DFT results

When the band of the O-H stretch of OH bonded to Hf (the 3rd highest in wavenumber of 3 such; one mode per cell) at the reacting site before the step Hf-O-H* + Zr(NMe2)4 → Hf-O-Zr(NMe2)3* + HNMe2 (earlier: HfCl4 binds at O-H and loses Cl as HCl, then H2O replaces the grafted group's Cl with OH, releasing HCl (three times)) on α-cristobalite SiO2(101) with 4.9 single silanols per nm² (1.6 nm² cell) is calculated with DFT-PBEsol (remark: such values missed their lab check in r2SCAN+rVV10), the harmonic frequency ω is 3709 cm^-1.